Calculated properties

According to vdW-DF2, PtAu [P4/mmm] (1 + 1 superlattice) has a density of states N(E) averaged over approximately E$_{F}$ ± 0.4 eV of 1.100 states/eV per atom, a free-carrier plasma energy averaged over all directions of 5.985 eV, an in-plane Drude plasma frequency of 6.265 eV, a Drude plasma energy ħω_p along the c axis of 5.381 eV, an orientation-averaged ρλ product of 9.747 10⁻¹⁶ Ω m² and a (ρλ)_ab of 8.644 10⁻¹⁶ Ω m².